Formula; Symmetry; Case; Functional; Remark; Result
MgCd2Zn2S5; Imm2; -0.5% biaxial strain in the (001) plane; PBEsol; -; calculated band-gap energy 1.61 eV
rhombohedral MgCd₂WO₆; R3, rhombohedral; at 7.5 GPa; r2SCAN+D3(BJ)-ATM; -; calculated min. direct gap 3.205 eV
Ca2ZnCd3Ga2Al2; C2; +0.75% shear strain between [001] and [010]; SevenNet-0 (machine-learned potential); -; "E_strain 0.045 meV/atom; shear component of the stress tensor 0.088 GPa"
trigonal LaSc₂NC₂; P3̄m1, trigonal; in the unit cell of LaSc₂NO₂; HISS; -; lowest optical-branch frequency at the BZ center (negative for an imaginary mode) 121.2 cm^-1
orthorhombic Sc₅AlN₆; Pmmm, orthorhombic; -; r²SCAN; -; "unit-cell parameter a 3.132 angstrom; lattice parameter b 4.475 angstrom; lattice constant c 9.400 angstrom; density 4.232 g/cm³; average distance from each atom to its closest neighbor 2.193 angstrom"
1T-tin disulfide; -; strained +2.4% in shear between [0001] and [112̄0]; PBEsol+D3; -; "E_strain 0.662 meV/atom; shear component of the stress tensor 0.428 GPa"
CdI2-type vanadium diiodide; -; -; r2SCAN+D3(BJ); without LO-TO splitting; highest optical phonon frequency at Γ 208 cm^-1
Bi2O2S; P-3m1; -; PBEsol0; -; average volume per atom 17.9 Å³/atom